DFT results

At the transition-state theory on rev-vdW-DF2//r2SCAN+rVV10 level, the reaction [C4H9S]* + HfI4 → I* + [C4H9S]HfI3 at a full inhibitor layer of butanethiol (bound by BuSH → C4H9S* + ½ H2; 6.1 per nm²), less one molecule per cell, on bare Cu(111) (1.48 nm² cell, gas at 10 Pa) (remark: not checked against measurements; from a constrained structure, not a true saddle; the separated products may be too high; with estimated vibrations) shows a log10 of the net turnover frequency in s⁻¹ at 150 °C, neglecting competing reactions of -15.4, a log10 of the net turnover frequency in s⁻¹ at 250 °C, neglecting competing reactions of -12.7 and a log10 of the net turnover frequency in s⁻¹ at 350 °C, neglecting competing reactions of -10.9. According to transition-state theory on rev-vdW-DF2//r2SCAN+rVV10, the reaction O-H* + NiCp2 → O-Ni(C5H5)* + CpH (NiCp2 = bis(cyclopentadienyl)nickel) at a full inhibitor layer of (dimethylamino)trimethylsilane (bound by SiMe3(NMe2) + H* → SiC3H9* + C2H7N; 2.8 per nm²), less one molecule per cell, on amorphous SiO2 with 4.1 OH/nm² (1.45 nm² slab cell, gas phase at 10 Pa) (remark: not checked against measurements; one patch of a glass that a learned potential made; the slab has a lower form; with estimated vibrations) has an Arrhenius activation energy of the surface reaction starting from the adsorbed state at 250 °C of 1.29 eV, a log10 of the first-order rate constant for reaction of the adsorbed species, in s⁻¹, at 250 °C of -0.7, a log k_b (base 10, backward reaction, s⁻¹) at 250 °C of 2.7, an Arrhenius activation energy for desorption of the gaseous product at 250 °C of 0.94 eV, a log10 k_des (k_des in s⁻¹) for the gaseous product at 250 °C of 7.6 and a log10 of the reaction probability at 250 °C of -11.8. At the transition-state theory on optB88-vdW//r2SCAN+rVV10 level, Si(NCO)4 adsorbed on bare Ru(0001) (1.01 nm² cell, gas at 10 Pa) (remark: not checked against measurements) shows a log10 of the equilibrium site occupancy (fraction of sites) by the intact molecule at 250 °C, neglecting reactions of 0.0. According to transition-state theory on HSE06-D3(BJ)//r2SCAN+rVV10, the reaction Ge-H* + B2H6 → Ge-B2H5* + H2 on hydrogen-passivated Si0.5Ge0.5(100)-(2×1) surface with a single H on every dimer atom (1.22 nm² slab cell, gas phase at 10 Pa) (remark: r2SCAN+rVV10 missed its lab check on sticking probabilities; one random arrangement of the alloy; other bonds change too) has an Arrhenius activation energy of the surface reaction starting from the adsorbed state at 250 °C of 1.20 eV, a log10 of the first-order rate constant for reaction of the adsorbed species, in s⁻¹, at 250 °C of 0.5, a log k_b (base 10, backward reaction, s⁻¹) at 250 °C of -0.7 and a log10 of the reaction probability at 250 °C of -12.2. According to transition-state theory on ωB97M-V//r2SCAN+rVV10, the reaction O-H* + MoO2Cl2 → O-MoO2Cl* + HCl at a full inhibitor layer of aniline (bound by aniline + NH2* → C6H6N* + NH3; 3.8 per nm²), less one molecule per cell, on aminated monoclinic HfO2(001), with 3.8 bridging NH2 and 3.8 bridging OH per nm² (1.06 nm² cell, gas at 10 Pa) (remark: not checked against measurements; from a constrained structure, not a true saddle; the slab has a lower form; the true top may be higher; with estimated vibrations) has a log10 of the first-order rate constant for reaction of the adsorbed species, in s⁻¹, at 400 °C of 1.9. According to r2SCAN+rVV10, tricarbonyl(trimethylenemethane)ruthenium adsorbed on a full inhibitor layer of pyridine (bound by pyridine → C5H4N* + ½ H2; 4.2 per nm²) on Pt(111) (clean surface) (surface cell area 1.67 nm²) has a minimum C(molecule)–H(inhibitor) distance of 2.57 Å, an elevation of the precursor's Ru above the highest non-hydrogen atom of the undisturbed layer of 3.3 Å and a sum of the Bader net atomic charges over the adsorbed molecule of -0.01 e. At the optB88-vdW//r2SCAN+rVV10 level, the reaction SiMe2Cl2 → SiMe2Cl* + Cl* (with one of the surface's OH pulled off it and onto the Si in the product's settled form, so that the unit has no bond to the surface; SiMe2Cl2 = dichlorodimethylsilane) on amorphous Al2O3 with 7.2 OH per nm² (1.11 nm² cell) (remark: r2SCAN+rVV10 missed its lab check on barriers; a lower path may exist; one patch of a glass that a learned potential made; the slab has a lower form) shows an E_a from the adsorbed state of 1.22 eV and a saddle-point energy relative to the isolated reactants of 0.23 eV. At the transition-state theory on r2SCAN+rVV10 level, the reaction Hf(NMe2)4 → C8H23HfN4* + H* (by C-H scission; Hf(NMe2)4 = tetrakis(dimethylamido)hafnium) on pristine (110) surface of RuO2 (1.18 nm² slab cell, gas phase at 10 Pa) (remark: this method missed its lab check on sticking probabilities; r2SCAN+rVV10's magnetism here may be an artefact; with estimated vibrations) shows a log10 of the prefactor of the reaction from the adsorbed state in s⁻¹ at 250 °C of 13.0 and a log10 of the first-order rate constant for reaction of the adsorbed species, in s⁻¹, at 250 °C of 10.5. According to transition-state theory on optB88-vdW//r2SCAN+rVV10, the reaction [C5H9O2]* + Mo(CO)6 → [C5H9O2]Mo(CO)5* + CO at a full inhibitor layer of pivalic acid (bound by tBuCOOH → C5H9O2* + ½ H2; 3.9 per nm²) on pristine (100) surface of TiN (1.78 nm² slab cell, gas phase at 10 Pa) (remark: not checked against measurements; from a constrained structure, not a true saddle; its electronic state is in doubt; the final products' energy is unknown; the reference layer relaxed to a lower form; with estimated vibrations) has a log10 of the net turnover frequency in s⁻¹ at 150 °C, neglecting competing reactions of -63.5, a log10 of the net turnover frequency in s⁻¹ at 250 °C, neglecting competing reactions of -51.7 and a log10 of the net turnover frequency in s⁻¹ at 350 °C, neglecting competing reactions of -43.7. According to HSE06-D3(BJ)//r2SCAN+rVV10, MoCl5 adsorbed on β-Si3N4(0001) surface with 6.0 Cl atoms and 6.0 NH groups per nm² (surface cell area 1.50 nm²) (remark: not checked against measurements) has a non-dissociative adsorption energy (negative if bound) of -0.52 eV. According to transition-state theory on optB88-vdW//r2SCAN+rVV10, the reaction Si-H* + RuO4 → Si-(RuO4·H)* on Si(110), with one H on each top Si atom (1.25 nm² cell, gas at 10 Pa) (remark: r2SCAN+rVV10 missed its lab check on sticking probabilities; a lower path may exist; a lower, reacted state exists; an electron probably moves on adsorption) has an Arrhenius activation energy of the surface reaction starting from the adsorbed state at 250 °C of 0.11 eV and a log10 of the first-order rate constant for reaction of the adsorbed species, in s⁻¹, at 250 °C of 10.9. At the optB88-vdW//r2SCAN+rVV10 level, the reaction [C4H9S]* + MoO2Cl2 → Cl* + [C4H9S]MoO2Cl at a full inhibitor layer of butanethiol (bound by BuSH → C4H9S* + ½ H2; 5.0 per nm²), less one molecule per cell, on Mo(110) surface covered by half a monolayer of oxygen on triply coordinated sites in a (2×1) pattern (surface cell area 1.82 nm²) (remark: not checked against measurements; from a constrained structure, not a true saddle; the products lie above the transition state; the reference layer relaxed to a lower form; the top may be a constrained point on the way into the layer) shows a saddle-point energy relative to the isolated reactants of -0.55 eV. According to HSE06-D3(BJ)//r2SCAN+rVV10, the reaction [C6H6N]* + Ru(EtCp)2 → EtCp* + [C6H6N]Ru(EtCp) (Ru(EtCp)2 = bis(ethylcyclopentadienyl)ruthenium) at a full inhibitor layer of aniline (bound by aniline + OH* → C6H6N* + H2O; 2.7 per nm²) on amorphous MoO3 with 4.1 OH/nm² (model of the native oxide on Mo) (surface cell area 1.46 nm²) (remark: not checked against measurements; one patch of a glass that a learned potential made) has a ΔE_rxn (separated reactants → adsorbed products) of 1.36 eV and a reaction energy including product desorption, relative to the separated reactants of 2.84 eV. According to transition-state theory on r2SCAN+rVV10, Si2Cl6 adsorbed on a full inhibitor layer of aniline (bound by aniline → C6H6N* + ½ H2; 2.7 per nm²) on W(110) (clean surface) (surface cell area 1.48 nm²) (remark: not checked against measurements; with estimated vibrations) has a log10 of the attempt frequency for molecular desorption in s⁻¹ at 400 °C of 16.9. At the transition-state theory on optB88-vdW//r2SCAN+rVV10 level, the reaction Ru(tmm)(CO)3 → C7H5O3Ru* + H* (by C-H scission; Ru(tmm)(CO)3 = tricarbonyl(trimethylenemethane)ruthenium) at a full inhibitor layer of ethanol (bound by EtOH + OH* → C2H5O* + H2O; 5.7 per nm²) on OH-covered wurtzite CoO(0001) (5.7 bridging OH/nm²) as a model for the native oxide on Co (1.40 nm² slab cell, gas phase at 10 Pa) (remark: not checked against measurements; an unconfirmed saddle; the inhibitors move aside, over an unknown barrier; this method nearly closes the oxide's gap; with estimated vibrations) shows an Arrhenius activation energy of the surface reaction starting from the adsorbed state at 250 °C of 2.75 eV, a log10 of the first-order rate constant for reaction of the adsorbed species, in s⁻¹, at 250 °C of -13.6 and a log10(forward TOF / s⁻¹) at 250 °C, without the back reaction of -24.0. At the optB88-vdW//r2SCAN+rVV10 level, the reaction Ru(EtCp)2 → Ru(EtCp)* + EtCp* (Ru(EtCp)2 = bis(ethylcyclopentadienyl)ruthenium) on bare cubic TaN(100), distorted (1.54 nm² cell) (remark: not checked against measurements; a structure isn't fully relaxed; its electronic state is in doubt; the ideal slab's distortion is peculiar to this cell) shows a reaction energy to the adsorbed products relative to the separated reactants (annealed surface) of -2.34 eV.